Relaxed structures from a DFT study of interstitial Zn at the Ga core of the Frank partial of vacancy type in GaAs (F-43m)

They can include metastable forms and reference structures, such as a clean host or a free molecule. Learned potentials proposed many of the starting structures, and made any amorphous part.

The defect in the dipole's cell (As308Ga308Zn, charge +2), relaxed in r2SCAN:
617
Lattice="21.3215 -21.2769 -1.8854 20.0624 21.2769 1.9412 0 0 16.0337" pbc="T T T"
Ga 29.568 -1.713 -0.054
As 23.971 -11.876 0.049
Ga 26.289 -11.048 0.027
As 26.292 -8.587 0.032
Ga 28.539 -7.63 0.006
As 33.081 -7.469 0.023
Ga 7.865 -6.641 0.043
Ga 35.283 -6.271 0.048
As 28.513 -5.214 0.024
Ga 24.006 -4.547 0.039
As 7.916 -4.173 0.031
Ga 30.564 -3.912 0.041
As 35.294 -3.74 0.04
Ga 10.278 -3.619 -0.032
Ga 3.358 -2.957 0.03
As 24.1 -2.109 0.037
Ga 26.344 -1.189 -0.014
As 3.5 -0.473 0.042
As 37.727 -0.354 0.046
As 19.114 -18.339 0.09
Ga 21.503 -17.577 0.093
As 21.587 -15.115 0.072
Ga 23.945 -14.34 0.059
Ga 16.957 -14.094 0.076
As 17.005 -11.632 0.069
Ga 19.352 -10.947 0.064
Ga 12.431 -10.401 0.077
As 19.381 -8.497 0.062
As 12.447 -7.949 0.089
Ga 21.702 -7.755 0.052
Ga 14.815 -7.39 0.058
As 21.708 -5.308 0.052
As 14.846 -4.959 0.06
Ga 17.19 -4.328 0.066
Ga 37.653 -2.851 0.053
As 17.237 -1.91 0.086
Ga 19.545 -1.169 0.063
Ga 12.698 -0.595 0.095
Ga 14.946 2.119 0.216
As 12.594 1.736 0.873
Ga 9.472 7.559 1.783
Ga 31.988 1.018 1.921
As 7.36 6.179 1.937
As 14.091 7.653 1.925
As 9.535 10.02 1.873
As 16.307 11.025 1.95
Ga 11.688 11.316 1.907
Ga 27.461 -14.297 2.034
As 27.474 -11.793 2.039
Ga 29.687 -10.64 2.013
As 29.765 -8.172 2.026
Ga 25.149 -7.777 2.039
Ga 31.903 -6.823 2.031
As 25.143 -5.322 2.042
Ga 27.395 -4.404 2.02
As 31.92 -4.305 2.028
As 4.507 -3.836 2.032
Ga 6.896 -3.168 2.034
Ga 34.078 -2.961 2.039
As 27.662 -1.958 2.015
Ga 22.966 -1.244 2.035
As 7.174 -0.655 2.023
As 34.11 -0.318 2.033
Ga 4.816 0.316 2.021
As 22.963 1.181 2.037
Ga 25.255 1.97 2.01
As 4.971 2.817 2.01
As 32.171 3.493 2.01
Ga 7.377 3.602 2.017
Ga 34.565 4.047 2.019
As 25.285 4.37 2.02
As 18.529 4.526 2.042
Ga 27.626 4.932 2.007
Ga 20.812 5.31 2.023
As 34.659 6.527 2.01
As 27.724 7.361 2.007
As 20.839 7.747 1.991
Ga 30.102 7.87 2.004
Ga 23.15 8.488 1.995
Ga 16.334 8.583 1.962
As 30.125 10.322 1.999
As 23.185 10.928 1.982
Ga 25.524 11.609 1.987
Ga 18.612 11.867 1.964
As 25.563 14.054 1.977
As 18.639 14.322 1.955
Ga 20.979 15.105 1.966
As 21.048 17.564 1.959
As 22.685 -18.407 2.102
Ga 17.957 -17.483 2.093
As 25.12 -15.149 2.066
As 18.069 -15.007 2.08
Ga 20.432 -14.275 2.077
As 20.482 -11.813 2.067
As 13.548 -11.336 2.07
Ga 22.818 -11.048 2.055
Ga 15.902 -10.716 2.073
As 22.84 -8.589 2.053
As 15.922 -8.267 2.074
As 8.96 -7.568 2.055
Ga 18.269 -7.624 2.067
Ga 11.309 -6.964 2.063
As 18.292 -5.188 2.07
As 11.324 -4.482 2.069
Ga 20.603 -4.456 2.059
Ga 13.732 -4.115 2.066
As 20.671 -2.019 2.054
As 13.702 -1.721 2.074
Ga 16.076 -1.075 2.079
Ga 38.963 0.46 2.051
As 16.249 1.316 2.09
Ga 18.512 2.097 2.06
Ga 13.99 5.259 2.127
As 11.567 4.742 2.538
As 12.741 1.496 3.387
Ga 29.648 -1.732 3.574
As 10.848 6.881 3.661
Ga 12.895 8.276 3.906
As 12.891 10.711 3.924
As 15.152 14.248 3.943
As 17.508 17.599 3.947
As 19.975 20.877 3.949
Ga 26.279 -11.044 4.044
As 26.287 -8.578 4.046
As 12.449 -7.938 4.044
Ga 28.524 -7.596 4.023
As 33.079 -7.47 4.045
As 28.525 -5.183 4.02
Ga 24.001 -4.548 4.045
Ga 30.59 -3.899 4.032
As 35.292 -3.739 4.049
Ga 3.358 -2.96 4.028
As 24.053 -2.114 4.044
Ga 26.307 -1.256 4.028
As 3.505 -0.477 4
Ga 1.169 0.398 3.995
As 30.542 0.523 3.963
Ga 35.385 0.533 4.033
As 26.333 1.133 4.026
Ga 21.842 2.026 4.046
Ga 15.036 2.111 4.027
As 8.553 2.61 4.045
As 35.63 3.056 4.028
Ga 3.755 3.65 3.996
As 21.901 4.457 4.035
Ga 31.138 4.482 4.035
Ga 24.2 5.205 4.038
Ga 17.424 5.348 4.045
As 31.214 6.936 4.014
Ga 33.582 7.484 4.018
As 24.265 7.63 4
As 17.435 7.78 3.986
Ga 26.601 8.286 3.983
Ga 19.729 8.59 3.997
As 26.64 10.715 3.985
As 19.747 11.037 3.975
Ga 29.015 11.252 4
Ga 15.131 11.768 3.952
Ga 22.072 11.801 3.983
As 22.121 14.255 3.972
Ga 24.474 14.97 3.983
Ga 17.471 15.129 3.956
Ga 19.879 18.401 3.957
As 19.116 -18.34 4.101
Ga 21.506 -17.58 4.106
As 21.586 -15.117 4.084
Ga 23.943 -14.342 4.074
Ga 16.952 -14.105 4.082
As 23.965 -11.876 4.062
As 17.001 -11.642 4.075
Ga 19.349 -10.952 4.072
Ga 12.438 -10.39 4.059
As 19.378 -8.503 4.069
Ga 21.7 -7.761 4.059
Ga 14.813 -7.371 4.084
Ga 7.858 -6.637 4.059
Ga 35.282 -6.271 4.057
As 21.706 -5.316 4.062
As 14.837 -4.935 4.093
Ga 17.185 -4.326 4.075
As 7.901 -4.165 4.063
Ga 37.652 -2.849 4.062
As 17.237 -1.907 4.064
Ga 19.545 -1.164 4.052
Ga 12.705 -0.789 4.135
As 37.72 -0.352 4.055
Ga 8.247 0.108 4.147
As 19.549 1.265 4.09
As 28.738 4.159 4.062
As 15.166 4.503 4.087
Ga 10.268 -3.644 4.176
Ga 11.024 3.089 4.253
Ga 28.537 1.865 4.676
As 10.351 -1.226 4.815
Ga 9.56 7.317 5.786
As 9.6 9.871 5.832
As 7.349 6.142 5.9
As 13.992 7.523 5.938
Ga 11.686 11.302 5.927
Ga 27.496 -14.317 6.047
As 27.489 -11.807 6.035
Ga 29.717 -10.68 5.956
As 29.777 -8.192 6.004
Ga 31.887 -6.789 6.037
Ga 27.44 -4.47 6.045
As 31.898 -4.248 6.045
As 4.471 -3.85 6.041
As 27.568 -1.991 6.047
As 34.149 -0.341 6.049
Zn 29.205 -0.218 6.039
Ga 4.668 0.337 6.03
Ga 31.996 0.893 6.041
Ga 25.193 1.925 6.039
As 4.954 2.819 5.999
As 32.162 3.415 6.03
Ga 7.377 3.594 6.018
Ga 34.552 4.025 6.034
As 25.318 4.348 6.028
Ga 27.626 5.095 6.024
Ga 20.796 5.299 6.042
As 34.65 6.51 6.026
As 27.707 7.479 6.011
As 20.851 7.738 5.998
Ga 30.108 7.885 6.015
Ga 16.246 8.515 5.98
Ga 23.159 8.489 6.003
As 30.134 10.335 6.007
As 23.186 10.927 5.989
As 16.282 10.979 5.961
Ga 25.529 11.588 5.996
Ga 18.59 11.844 5.974
As 25.562 14.039 5.99
As 18.629 14.307 5.963
Ga 20.971 15.097 5.972
As 21.046 17.559 5.962
As 22.697 -18.405 6.114
Ga 17.955 -17.481 6.102
As 25.139 -15.149 6.074
As 18.066 -15.005 6.09
Ga 20.429 -14.273 6.085
As 20.481 -11.811 6.077
As 13.537 -11.316 6.077
Ga 22.816 -11.044 6.066
Ga 15.9 -10.73 6.079
As 22.841 -8.584 6.064
As 15.923 -8.287 6.076
Ga 25.148 -7.767 6.051
As 8.974 -7.575 6.06
Ga 18.266 -7.63 6.074
Ga 11.358 -7.092 6.076
As 25.149 -5.307 6.053
As 18.286 -5.195 6.076
As 11.41 -4.666 6.083
Ga 20.595 -4.462 6.065
Ga 13.744 -4.012 6.1
Ga 6.838 -3.169 6.064
Ga 34.089 -2.958 6.054
As 20.639 -2.027 6.067
As 13.853 -1.569 6.142
Ga 22.939 -1.257 6.054
Ga 16.2 -1.033 6.087
As 6.924 -0.64 6.083
Ga 38.974 0.458 6.059
As 22.923 1.17 6.05
As 16.049 1.369 6.133
Ga 18.377 2.112 6.079
As 18.5 4.537 6.07
Ga 13.894 5.074 6.072
As 12.107 3.43 6.384
As 10.381 -1.19 7.341
Ga 28.538 1.866 7.397
As 10.707 6.857 7.842
Ga 12.829 8.195 7.935
As 12.877 10.659 7.934
Ga 26.292 -11.044 8.044
As 26.296 -8.581 8.049
Ga 28.548 -7.63 8.028
As 33.073 -7.456 8.044
As 7.916 -4.173 8.048
Ga 10.279 -3.62 7.985
Ga 3.357 -2.957 8.047
Ga 8.334 0.204 7.963
Ga 1.167 0.399 8.035
As 8.586 2.817 8.045
As 35.63 3.053 8.042
Ga 3.775 3.651 8.005
As 28.737 4.165 7.992
As 21.909 4.455 8.041
Ga 31.139 4.484 8.021
Ga 24.205 5.204 8.019
As 31.214 6.938 8.021
Ga 33.578 7.499 8.025
As 24.263 7.629 8.013
As 17.443 7.781 7.981
Ga 26.599 8.283 8.037
Ga 19.735 8.587 7.991
As 26.637 10.711 8.013
As 19.747 11.033 7.98
Ga 29.01 11.249 8.009
Ga 15.112 11.753 7.956
Ga 22.07 11.796 7.99
As 15.147 14.241 7.951
As 22.111 14.249 7.98
Ga 24.461 14.959 7.987
Ga 17.468 15.127 7.963
As 17.511 17.599 7.955
Ga 19.886 18.403 7.965
As 20.001 20.88 7.956
As 19.114 -18.339 8.108
Ga 21.503 -17.576 8.11
As 21.588 -15.114 8.089
Ga 23.946 -14.338 8.076
Ga 16.957 -14.095 8.094
As 23.973 -11.873 8.066
As 17.004 -11.633 8.087
Ga 19.351 -10.948 8.081
Ga 12.431 -10.401 8.094
As 19.379 -8.499 8.078
As 12.446 -7.949 8.105
Ga 21.699 -7.758 8.069
Ga 14.814 -7.39 8.075
Ga 7.866 -6.64 8.059
Ga 35.281 -6.27 8.067
As 21.703 -5.313 8.067
As 28.537 -5.207 8.056
As 14.846 -4.96 8.078
Ga 23.998 -4.545 8.06
Ga 17.189 -4.329 8.083
Ga 30.591 -3.905 8.057
As 35.292 -3.738 8.066
Ga 37.653 -2.85 8.072
As 24.052 -2.111 8.064
As 17.238 -1.911 8.107
Ga 19.547 -1.17 8.088
Ga 26.304 -1.249 8.06
Ga 12.7 -0.596 8.111
As 3.5 -0.472 8.059
As 37.721 -0.353 8.064
As 30.542 0.524 8.116
Ga 35.386 0.531 8.064
As 26.334 1.139 8.054
As 19.556 1.259 8.053
Ga 21.846 2.023 8.058
As 15.106 4.521 8.116
Ga 17.379 5.351 8.079
Ga 14.949 2.117 8.232
Ga 10.729 4.347 8.162
Ga 29.646 -1.734 8.496
As 12.596 1.736 8.886
Ga 9.472 7.562 9.8
As 14.091 7.654 9.939
As 9.535 10.023 9.891
Ga 11.685 11.325 9.924
Ga 29.688 -10.64 10.032
Ga 27.395 -4.404 10.048
As 4.507 -3.836 10.049
As 7.174 -0.655 10.039
Ga 4.816 0.316 10.037
As 4.971 2.817 10.026
As 32.171 3.493 10.048
Ga 7.377 3.602 10.034
Ga 34.565 4.047 10.044
As 25.286 4.37 10.042
Ga 27.627 4.932 10.048
Ga 20.813 5.31 10.044
As 7.36 6.18 9.954
As 34.659 6.527 10.031
As 27.724 7.361 10.018
As 20.839 7.747 10.009
Ga 30.102 7.87 10.027
Ga 23.15 8.488 10.013
Ga 16.334 8.583 9.979
As 30.125 10.322 10.015
As 23.185 10.928 9.998
As 16.307 11.026 9.966
Ga 25.524 11.609 10.006
Ga 18.612 11.867 9.98
As 25.563 14.054 9.994
As 18.639 14.323 9.971
Ga 20.979 15.105 9.982
As 21.048 17.564 9.975
As 22.685 -18.406 10.119
Ga 17.954 -17.482 10.112
As 25.12 -15.149 10.083
As 18.07 -15.006 10.098
Ga 20.432 -14.274 10.094
Ga 27.461 -14.297 10.05
As 20.482 -11.812 10.084
As 27.474 -11.793 10.056
As 13.551 -11.33 10.087
Ga 22.818 -11.047 10.073
Ga 15.904 -10.712 10.09
As 22.841 -8.588 10.069
As 15.924 -8.264 10.091
As 29.765 -8.173 10.052
Ga 25.149 -7.777 10.056
As 8.96 -7.567 10.071
Ga 18.27 -7.622 10.084
Ga 11.309 -6.963 10.08
Ga 31.903 -6.822 10.064
As 25.143 -5.322 10.057
As 18.293 -5.186 10.088
As 11.324 -4.481 10.086
Ga 20.604 -4.455 10.076
As 31.919 -4.304 10.067
Ga 13.732 -4.115 10.083
Ga 6.896 -3.168 10.05
Ga 34.078 -2.96 10.071
As 20.671 -2.018 10.085
As 27.664 -1.958 10.063
As 13.702 -1.72 10.092
Ga 22.967 -1.244 10.076
Ga 16.076 -1.075 10.098
As 34.111 -0.317 10.064
Ga 38.963 0.46 10.068
As 22.963 1.181 10.068
As 16.25 1.316 10.108
Ga 25.255 1.971 10.072
Ga 18.512 2.097 10.079
As 18.53 4.526 10.06
Ga 13.99 5.26 10.143
Ga 31.988 1.018 10.155
As 11.567 4.743 10.553
As 12.74 1.496 11.401
As 10.848 6.881 11.678
Ga 12.895 8.277 11.92
As 12.89 10.712 11.938
Ga 28.515 -7.597 12.045
Ga 3.358 -2.96 12.044
As 3.505 -0.477 12.016
Ga 1.17 0.398 12.011
Ga 15.034 2.111 12.043
Ga 3.755 3.65 12.012
As 31.217 6.949 12.035
Ga 33.583 7.492 12.038
As 24.266 7.632 12.017
As 17.435 7.781 12.002
Ga 26.605 8.28 12.004
Ga 19.729 8.59 12.014
As 26.642 10.711 12.001
As 19.747 11.037 11.991
Ga 29.015 11.253 12.016
Ga 15.131 11.768 11.968
Ga 22.072 11.801 11.999
As 15.152 14.248 11.96
As 22.121 14.255 11.989
Ga 24.475 14.969 12
Ga 17.471 15.129 11.972
As 17.508 17.599 11.965
Ga 19.879 18.401 11.974
As 19.975 20.877 11.964
As 19.116 -18.34 12.118
Ga 21.505 -17.581 12.123
As 21.586 -15.118 12.101
Ga 23.942 -14.343 12.091
Ga 16.955 -14.099 12.099
As 23.963 -11.878 12.079
As 17.006 -11.636 12.091
Ga 26.277 -11.048 12.061
Ga 19.353 -10.947 12.089
Ga 12.439 -10.386 12.076
As 26.283 -8.585 12.063
As 19.383 -8.498 12.086
As 12.45 -7.935 12.061
Ga 21.705 -7.756 12.076
As 33.086 -7.481 12.066
Ga 14.814 -7.368 12.101
Ga 7.858 -6.637 12.075
Ga 35.284 -6.273 12.076
As 21.711 -5.309 12.077
As 28.5 -5.192 12.052
As 14.838 -4.933 12.11
Ga 24.01 -4.549 12.067
Ga 17.187 -4.324 12.093
As 7.901 -4.166 12.079
Ga 30.562 -3.909 12.051
As 35.294 -3.741 12.074
Ga 37.652 -2.85 12.081
As 24.101 -2.111 12.071
As 17.237 -1.906 12.085
Ga 29.564 -1.711 12.126
Ga 19.545 -1.163 12.077
Ga 26.346 -1.194 12.099
As 37.726 -0.353 12.072
As 30.534 0.5 12.071
Ga 35.39 0.528 12.068
As 26.398 1.177 12.067
As 19.548 1.267 12.111
Ga 21.84 2.028 12.073
As 8.553 2.61 12.062
As 35.629 3.056 12.052
As 28.739 4.128 12.06
As 15.165 4.504 12.102
As 21.905 4.459 12.055
Ga 31.124 4.5 12.064
Ga 24.205 5.208 12.063
Ga 17.424 5.349 12.062
Ga 10.268 -3.644 12.193
Ga 12.704 -0.788 12.151
Ga 8.246 0.108 12.164
Ga 11.024 3.089 12.267
As 10.35 -1.226 12.832
Ga 28.614 1.845 12.817
Ga 9.56 7.315 13.803
As 9.6 9.867 13.85
As 7.348 6.142 13.917
Ga 11.688 11.294 13.945
Ga 29.716 -10.68 13.973
As 29.776 -8.196 14.021
Ga 4.667 0.337 14.047
As 4.954 2.819 14.016
As 32.164 3.428 14.047
Ga 7.377 3.594 14.034
As 25.335 4.358 14.045
Ga 27.663 5.074 14.041
As 34.657 6.52 14.043
As 13.992 7.523 13.953
As 27.711 7.466 14.028
As 20.852 7.74 14.015
Ga 30.105 7.895 14.032
Ga 16.246 8.515 13.996
Ga 23.161 8.49 14.02
As 30.134 10.343 14.024
As 23.186 10.928 14.006
As 16.283 10.978 13.977
Ga 25.531 11.585 14.013
Ga 18.591 11.844 13.991
As 25.563 14.037 14.007
As 18.629 14.307 13.979
Ga 20.972 15.097 13.988
As 21.047 17.559 13.978
As 22.696 -18.406 14.131
Ga 17.951 -17.481 14.118
As 25.139 -15.15 14.091
As 18.067 -15.005 14.106
Ga 20.428 -14.274 14.102
Ga 27.496 -14.318 14.064
As 20.48 -11.811 14.094
As 27.489 -11.809 14.052
As 13.541 -11.309 14.094
Ga 22.815 -11.045 14.083
Ga 15.903 -10.725 14.095
As 22.84 -8.585 14.081
As 15.926 -8.282 14.093
Ga 25.148 -7.771 14.068
As 8.974 -7.574 14.078
Ga 18.27 -7.626 14.091
Ga 11.358 -7.092 14.094
Ga 31.892 -6.799 14.054
As 25.149 -5.316 14.07
As 18.291 -5.192 14.093
As 11.41 -4.665 14.1
Ga 20.601 -4.459 14.082
Ga 27.405 -4.399 14.062
As 31.896 -4.274 14.062
Ga 13.744 -4.011 14.117
As 4.471 -3.851 14.058
Ga 6.837 -3.169 14.081
Ga 34.078 -2.95 14.071
As 20.656 -2.024 14.084
As 27.743 -1.96 14.062
Ga 22.962 -1.253 14.071
Ga 16.195 -1.032 14.104
As 6.924 -0.64 14.1
As 34.137 -0.329 14.065
Ga 38.978 0.457 14.076
Ga 31.959 0.897 14.056
As 22.937 1.173 14.067
Ga 25.207 1.936 14.056
Ga 18.372 2.114 14.096
Ga 34.541 4.038 14.051
As 18.499 4.539 14.086
Ga 13.892 5.074 14.087
Ga 20.796 5.301 14.058
As 13.849 -1.568 14.159
As 16.046 1.37 14.15
As 12.107 3.428 14.399
Ga 28.614 1.847 15.289
As 10.38 -1.19 15.358
As 10.707 6.853 15.859
Ga 8.332 0.204 15.98
As 30.533 0.501 16.039
As 26.398 1.181 16.046
Ga 3.774 3.65 16.022
As 28.738 4.134 16.028
Ga 31.125 4.501 16.025
Ga 24.21 5.206 16.027
As 31.217 6.951 16.033
Ga 33.579 7.506 16.038
As 24.264 7.631 16.03
As 17.443 7.781 15.998
Ga 12.83 8.19 15.952
Ga 26.603 8.277 16.049
Ga 19.734 8.588 16.008
As 12.88 10.653 15.951
As 26.639 10.707 16.03
As 19.747 11.034 15.997
Ga 29.01 11.251 16.027
Ga 15.113 11.75 15.973
Ga 22.07 11.796 16.006
As 15.15 14.238 15.968
As 22.111 14.249 15.997
Ga 24.461 14.958 16.003
Ga 17.47 15.126 15.98
As 17.514 17.598 15.972
Ga 19.888 18.403 15.981
As 20.004 20.88 15.973
Ga 1.168 0.399 16.053
Ga 35.391 0.526 16.063
As 19.554 1.261 16.066
Ga 21.844 2.025 16.065
As 8.585 2.817 16.062
As 35.629 3.053 16.052
As 15.104 4.522 16.133
As 21.912 4.456 16.055
Ga 17.378 5.352 16.095
Ga 10.729 4.344 16.178
